Calculated properties

crystal, system, functional, remark, "common logarithm of the net per-site reaction rate in s⁻¹ at 150 °C, competition from other reactions ignored", "common logarithm of the net per-site reaction rate in s⁻¹ at 250 °C, competition from other reactions ignored", "common logarithm of the net per-site reaction rate in s⁻¹ at 350 °C, competition from other reactions ignored"
OH-terminated amorphous SiO2 (4.1 OH nm⁻²), "reaction [C4H10O3P]* + Ru(tmm)(CO)3 → [C4H10O3P]Ru(tmm)(CO)2* + CO (Ru(tmm)(CO)3 = tricarbonyl(trimethylenemethane)ruthenium) at a full inhibitor layer of butylphosphonic acid (bound by BuPO3H2 + OH* → PC4H10O3* + H2O; 3.4 per nm²), less one molecule per cell,, 10 Pa gas pressure, 1.45 nm² cell", transition-state theory on ωB97M-V//r²SCAN+rVV10, not checked against measurements; an unconfirmed saddle; one patch of a glass that a learned potential made; the slab has a lower form; with estimated vibrations, -11.9, -9.9, -8.6